Computed values

Cs4Se2Te3S [P1, No. 1] | HSE06 | energy of mixing from Cs2SeS2 and Cs2SeTe2 in the Cmc21 structure 10.72 meV/atom
Cs2SeTeS [Cc, No. 9] | HSE06 | energy of mixing from Cs2SeS2 and Cs2SeTe2 in the Cmc21 structure 17.56 meV/atom